DFT results

BaSrS2O8 [P-3m1, No. 164] / PBEsol / elastic constant C44 27.87 GPa / Poisson's ratio (Hill average) 0.330 / longitudinal speed of sound in a polycrystal 4.779 km/s / transverse speed of sound in a polycrystal 2.409 km/s / elastic Debye temperature 314.4 K
GaInSSe [R3m, No. 160] / PET-OMat-S (machine-learned potential) / elastic constant C44 6.15 GPa / Poisson's ratio (Hill average) 0.349 / longitudinal speed of sound in a polycrystal 2.536 km/s / transverse speed of sound in a polycrystal 1.220 km/s / elastic Debye temperature 142.4 K
Ga4AlP3Sb2 [R3m] / PET-MAD-S 1.6 (machine-learned potential) / elastic constant C44 35.29 GPa / Poisson's ratio (Hill average) 0.250 / Vickers hardness (empirical estimate) 5.876 GPa / longitudinal speed of sound in a polycrystal 5.080 km/s / transverse speed of sound in a polycrystal 2.932 km/s / elastic Debye temperature 338.1 K
HgZn3SeTe3 [R3m, No. 160] / SevenNet-l3i5 (machine-learned potential) / elastic constant C44 14.84 GPa / Poisson's ratio (Hill average) 0.327 / longitudinal speed of sound in a polycrystal 3.261 km/s / transverse speed of sound in a polycrystal 1.653 km/s / elastic Debye temperature 177.9 K
BaCaAs2 [P-6m2, No. 187] / LDA / elastic constant C44 31.55 GPa / Poisson's ratio (Hill average) 0.267 / longitudinal speed of sound in a polycrystal 4.202 km/s / transverse speed of sound in a polycrystal 2.369 km/s / elastic Debye temperature 254.3 K
Mn5Al2 [R-3m, No. 166] / SevenNet-0 (machine-learned potential) / elastic constant C44 47.48 GPa / Poisson's ratio (Hill average) 0.307 / longitudinal speed of sound in a polycrystal 5.426 km/s / transverse speed of sound in a polycrystal 2.862 km/s / elastic Debye temperature 417.6 K
Y2PdAl6 [P-3m1, No. 164] / PET-MAD-S 1.6 (machine-learned potential) / elastic constant C44 43.07 GPa / Poisson's ratio (Hill average) 0.248 / longitudinal speed of sound in a polycrystal 5.725 km/s / transverse speed of sound in a polycrystal 3.315 km/s / elastic Debye temperature 411.5 K
In2Se5 [I4/m] / PET-OMAD-S (machine-learned potential) / elastic constant C44 14.44 GPa / Poisson's ratio (Hill average) 0.154 / longitudinal speed of sound in a polycrystal 2.918 km/s / transverse speed of sound in a polycrystal 1.866 km/s / elastic Debye temperature 204.8 K
MgTlSbCl6 [P312, No. 149] / PET-OMat-S (machine-learned potential) / elastic constant C44 5.91 GPa / Poisson's ratio (Hill average) 0.334 / longitudinal speed of sound in a polycrystal 2.726 km/s / transverse speed of sound in a polycrystal 1.362 km/s / elastic Debye temperature 143.5 K
ScZrAl [P4/nmm, No. 129] / SevenNet-l3i5 (machine-learned potential) / elastic constant C44 30.11 GPa / Poisson's ratio (Hill average) 0.383 / longitudinal speed of sound in a polycrystal 4.851 km/s / transverse speed of sound in a polycrystal 2.111 km/s / elastic Debye temperature 256.5 K
IrGa2 [P-62m, No. 189] / PET-MAD-S 1.6 (machine-learned potential) / elastic constant C44 61.02 GPa / Poisson's ratio (Hill average) 0.357 / longitudinal speed of sound in a polycrystal 4.245 km/s / transverse speed of sound in a polycrystal 2.004 km/s / elastic Debye temperature 274.1 K
LuMnNO [P4/mmm, No. 123] / PET-OMat-S (machine-learned potential) (remark: not the ground state) / elastic constant C44 100.0 GPa / Poisson's ratio (Hill average) 0.233 / longitudinal speed of sound in a polycrystal 5.853 km/s / transverse speed of sound in a polycrystal 3.453 km/s / elastic Debye temperature 490.7 K
TiRhNiAl [F-43m] / BEEF-vdW / elastic constant C44 91.45 GPa / Drude plasma energy (mean over directions) 3.699 eV / resistivity times mean free path, ρλ (mean over directions) 10.26 10⁻¹⁶ Ω m² / Poisson's ratio (Hill average) 0.385
TiW5Al2C4 [P3m1] / PET-OMAD-S (machine-learned potential) / elastic constant C44 131.8 GPa / Poisson's ratio (Hill average) 0.301 / longitudinal speed of sound in a polycrystal 5.397 km/s / transverse speed of sound in a polycrystal 2.881 km/s / elastic Debye temperature 416.3 K
TiWCu [P4/nmm] / EAM (force field) / elastic constant C44 90.95 GPa / Poisson's ratio (Hill average) 0.288 / longitudinal speed of sound in a polycrystal 4.769 km/s / transverse speed of sound in a polycrystal 2.602 km/s / elastic Debye temperature 347.7 K
TiPtCu2 [I4/mmm, No. 139] / PET-OMAD-S (machine-learned potential) / elastic constant C44 99.68 GPa / Poisson's ratio (Hill average) 0.341 / longitudinal speed of sound in a polycrystal 4.697 km/s / transverse speed of sound in a polycrystal 2.306 km/s / elastic Debye temperature 325.5 K
Pb4SnSe2Te3 [R3m, No. 160] / MACE-MPA-0 (machine-learned potential) / elastic constant C44 30.61 GPa / Poisson's ratio (Hill average) 0.279 / longitudinal speed of sound in a polycrystal 2.980 km/s / transverse speed of sound in a polycrystal 1.651 km/s / elastic Debye temperature 171.1 K
Rb2CdZnBi2 [P-6m2, No. 187] / PBEsol / elastic constant C44 8.97 GPa / Poisson's ratio (Hill average) 0.240 / longitudinal speed of sound in a polycrystal 2.623 km/s / transverse speed of sound in a polycrystal 1.533 km/s / elastic Debye temperature 151.5 K
AgIn2SbTe2 [I-4m2, No. 119] / PBEsol / elastic constant C44 21.47 GPa / Poisson's ratio (Hill average) 0.337 / longitudinal speed of sound in a polycrystal 3.322 km/s / transverse speed of sound in a polycrystal 1.648 km/s / elastic Debye temperature 170.6 K
Ga4BAs4Sb [R3m, No. 160] / PBEsol / elastic constant C44 37.61 GPa / Poisson's ratio (Hill average) 0.263 / Vickers hardness (empirical estimate) 5.949 GPa / longitudinal speed of sound in a polycrystal 4.768 km/s / transverse speed of sound in a polycrystal 2.705 km/s / elastic Debye temperature 319.9 K
TaGaAl2 [I4/mmm, No. 139] / PET-OMat-S (machine-learned potential) / elastic constant C44 79.23 GPa / Poisson's ratio (Hill average) 0.256 / longitudinal speed of sound in a polycrystal 5.374 km/s / transverse speed of sound in a polycrystal 3.077 km/s / elastic Debye temperature 403.6 K
NbMoN [P4/nmm, No. 129] / MACE-MPA-0 (machine-learned potential) / elastic constant C44 76.86 GPa / Poisson's ratio (Hill average) 0.342 / longitudinal speed of sound in a polycrystal 6.699 km/s / transverse speed of sound in a polycrystal 3.285 km/s / elastic Debye temperature 474.4 K
Al7As2Sb5 [R3m, No. 160] / PET-OMAD-S (machine-learned potential) / elastic constant C44 26.64 GPa / Poisson's ratio (Hill average) 0.271 / Vickers hardness (empirical estimate) 4.449 GPa / longitudinal speed of sound in a polycrystal 4.771 km/s / transverse speed of sound in a polycrystal 2.675 km/s / elastic Debye temperature 294.4 K
AlTiSiN [P63mc] / MACE-MPA-0 (machine-learned potential) (remark: doubtful: it relaxed to a cell whose proportions differ from the given one's by over 8%) / elastic constant C44 11.88 GPa / Poisson's ratio (Hill average) 0.398